First-principles data

Crystal; Symmetry; Case; Functional; Remark; Ionization energy [eV]
hexagonal Al2 As1 In1 P2 (10-10); P63mc, hexagonal; slab thickness = 6.9 Å; hybrid DFT (HSE06); -; 5.35
tetragonal Al1 Ga1 Se4 Sr1 (100); P4/nbm, tetragonal; slab thickness = 3.8 Å; DFT (PBEsol); -; 5.81
rhombohedral indium sesquitelluride (10-11); R-3c, rhombohedral; slab thickness = 9.2 Å; hybrid DFT (HSE06); -; 5.81
HfZrSSe3; Cm; sheet, 3 layers; r2SCAN+rVV10; doubtful; 6.05